crystal	case	method	remark	effective activation energy E_a,eff (largest rise from any state to any subsequent state, desorption included) [eV]
α-quartz SiO2(0001) slab terminated with 9.7 fluorine atoms per nm²	etch step (*O)2SiF2 + HF(g) + H2O(g) → (*O)SiF3 + *OH + H2O(g) (HF breaking the Si-O back bond, with H2O as the proton's relay), 1.44 nm² cell	RPBE//r2SCAN+rVV10	r2SCAN+rVV10 missed its lab check on barriers; a barrierless path may exist; a better way to the gas may need less; a state may be no true minimum; the saddle may be that of another motion	1.23